Formula & Space group & Method & Computed absorption onset relative to the band gap [eV] & Photon energy at which the direct absorption coefficient reaches 10 μm⁻¹ [eV] & Direct-transition absorption coefficient α(589 nm) [per μm] & Ideal PCE at 0.5 μm absorber thickness (direct transitions only) [%] \\
\hline
Na₄SnTe₄ & P2₁2₁2₁ & r²SCAN+rVV10 shifted to the HSE06 gap & 0.35 & 2.41 & 1.2 & 18.7 \\